ZnAl2Te4 (I-4, #82) by HSE06 → calculated band-gap energy 2.45 eV
BaCaNI (R-3m) by HSE06 → calculated band-gap energy 2.57 eV
AgGeF6 (P-1) by HSE06 → calculated band-gap energy 3.02 eV
half-Heusler YPdSb (F-43m, #216) by r²SCAN → calculated band-gap energy 0.29 eV
Rb2CuVS4 (Fddd) by HSE06 → calculated band-gap energy 2.32 eV
LaIrO3 (Pnma, #62) by HSE06 → calculated band-gap energy 2.30 eV
YMgIn (P-62m, #189) by HSE06 → calculated band-gap energy 0.00 eV
chalcopyrite BeSnAs2 by HSE06 → calculated band-gap energy 1.33 eV
defect chalcopyrite ZnGa2Te4 by G0W0 with spin-orbit coupling → calculated band-gap energy 1.81 eV; vs experiment: band gap 1.35 eV (defect chalcopyrite, 298 K, structure assignment uncertain)
Mg8ZnN6 (Fmmm, #69) by HSE06 → calculated band-gap energy 1.71 eV
Rb2Mo3O10 (C2/c, #15) by HSE06 → calculated band-gap energy 4.91 eV
YIn3S6 (R3) by r²SCAN → calculated band-gap energy 1.68 eV
1T-ZrSe2 (P-3m1, #164) by HSE06 → calculated band-gap energy 0.76 eV; vs experiment: optical gap 1.2 eV (nominal composition, actually Se-deficient, optical measurements)
CaCu4Sn (F-43m, #216) by r²SCAN → calculated band-gap energy 0.00 eV
CaGe (Cmcm) by revTPSS → calculated band-gap energy 0.00 eV
CuPN2 (I-42d, #122) by HSE06 → calculated band-gap energy 3.33 eV